Al3InP3As (No. 8), (0 1 0) surface, slab thickness = 9.9 Å | HSE06 hybrid DFT | calculated lowest direct band-gap energy E_dir 1.903 eV
Pt2MoSe4STe (No. 1) | HSE06 hybrid DFT (remark: doubtful: it includes the strain energy of another functional's geometry) | enthalpy of mixing ΔH_mix from the Cm end members MoPt2Se5Te and MoPt2S5Te 1.176 meV per atom
ZnCd2Te3 (No. 1), Se_Te (site 6 of 6), 1 out of 12 | WC (remark: doubtful: it includes the strain energy of another functional's geometry) | energy of substitution -0.48 eV
Nb4B2SnAs (P-6m2), V substituting for Nb (site 1 of 2), 1 in 16 | HSEsol | density of states within about 0.4 eV of the Fermi energy 0.277 states/eV per atom
WMg3N3 (No. 63), (0 0 1) surface, slab thickness = 11.1 Å | r2SCAN meta-GGA | density of states within about 0.2 eV of the Fermi energy 0.178 states/eV per atom
Al2PAs, (110)-oriented film, ca. 8 Å thick, outermost arsenic exchanged for nitrogen | GGA-PBEsol | calculated band gap 1.04 eV
Bi2Mg6N (No. 225), (1 1 1) surface, slab thickness = 10.4 Å | mTASK | ionisation energy 3.07 eV
ZnPdHo2 (No. 123), (1 1 0) surface, slab thickness = 5.0 Å | SevenNet-l3i5 (machine-learned potential) | specific surface energy 0.65 J m⁻²